compound; symmetry; case; theory; remark; result; experiment
MgSc3Au2; P4/mmm; neutral Sc vacancy (13-fold site), 54-atom cell; PBEsol; -; "mean outward relaxation of the nearest neighbours around the defect -0.033 Å; largest host-atom relaxation distance 0.666 Å"; -
tetragonal strontium hafnium oxide; -; -; HSE06; -; formation enthalpy -3.55 eV atom⁻¹; SrHfO3 (Pnma): formation enthalpy -426.26 kcal/mol (298 K)
gallium aluminum antimonide (Ga2AlSb3); P63mc; -; HSE06; -; cell volume per atom 29.1 Å³ per atom; -
K2CsHSe2O8; Cm; -; HISS; doubtful: it includes the strain energy of another functional's geometry; alloy formation enthalpy from the C2/m parent compounds Cs3HSe2O8 and K3HSe2O8 5.260 meV per atom; -
WC-type niobium(III) nitride; P-6m2; Y atom occupying a Nb lattice site, sublattice concentration 1/18; HSE06; doubtful: it includes the strain energy of another functional's geometry; substitutional energy 2.00 eV; -
In2TeSe; P-3m1; nanosheet, 2L; GW (G0W0 from r²SCAN); -; theoretical E_gap 1.99 eV; -
YbNiAl; P-62m; (10-10) surface, 17.1 Å film; r2SCAN; -; "average nearest-neighbour interatomic distance 2.627 Å; extent of the slab's atomic coordinates along the surface normal 16.65 Å; minimum nearest-neighbour distance 2.460 Å"; -
scandium gallium oxide (ScGaO3); C2/c; (001) slab, 5.3 Å thick; TM; -; EA 3.43 eV; -
Fe5Zn intermetallic; Cmmm; (010) slab, 17.8 Å thick; PBEsol; -; surface energy 2.98 J/m²; -
MnAu2Sn6 intermetallic; Immm; (100) slab, 9.0 Å thick; HSE06; -; electron work function 4.32 eV; -
WRh4Pt4 intermetallic; I4/mmm; (100) slab, 8.2 Å thick; r2SCAN; -; "average nearest-neighbour interatomic distance 2.655 Å; extent of the slab's atomic coordinates along the surface normal 6.769 Å; minimum nearest-neighbour distance 2.611 Å"; -
CuV2O6; P-1; (110) surface, 6.4 Å film; WC; -; EA 6.80 eV; -
Ge2Si3; I-4m2; neutral Si vacancy defect (site 3 of 3), 30-atom simulation cell, Ge-rich chemical potentials; PBEsol; -; E_f 2.97 eV; -
CaMgAu2 intermetallic; R-3m; (11-20) slab, 11.6 Å thick; r²SCAN+SOC; -; theoretical E_gap 0.00 eV; -
Au5Ag intermetallic; P4/mmm; Pt atom occupying an Ag lattice site, sublattice concentration 1/4; r2SCAN; -; electronic density of states near the Fermi level (within about 0.4 eV) 0.282 states/eV per atom; -
Nb3AsTe3; P63/m; I atom occupying a Te lattice site, sublattice concentration 1/18; PBEsol; -; substitutional energy 0.30 eV; -